DFT results

r²SCAN shifted to the HSE06 gap gives FHoSe in Pnma, orthorhombic a real part of the refractive index for E ∥ a at 589 nm of 2.43, a refractive index along the b axis at 589 nm of 2.17 and a refractive index n_c at 589 nm of 2.23.

r²SCAN shifted to the HSE06 gap predicts that BaF4GeO in Pbcm, orthorhombic has a real part of the refractive index for E ∥ a at 589 nm of 1.58, a refractive index along the b axis at 589 nm of 1.59 and a refractive index n_c at 589 nm of 1.60.